Formula & Space group & System & Theory & Remark & Result \\
\hline
adlayer of dmbd on Ru(0001) & - & 1.59 nm² cell, dmbd: 2,3-dimethylbutadiene & rev-vdW-DF2 & not checked against measurements; a forced packing, past saturation & average binding energy per adsorbate at 3.8 per nm², with negative meaning bound -1.14 eV; average binding energy per adsorbate at 4.4 per nm², with negative meaning bound -0.48 eV \\
ruthenium aluminide (RuAl) & Pm-3m, cubic & (111) facet, asymmetric 15.5 Å slab cleaved across an interlayer gap of 0.86 Å to expose ruthenium and aluminum faces, positions optimized in the 1×1 cell, aluminum face, Al atom nearest the vacuum & r2SCAN & r2SCAN probably overstates the clean faces' magnetism & outward displacement from the ideal bulk position -0.17 Å; in-plane displacement from the bulk position 0.00 Å; q_Bader 1.41 e; nearest Al–Ru separation 2.439 Å; magnetic moment on the atom 0.00 μB \\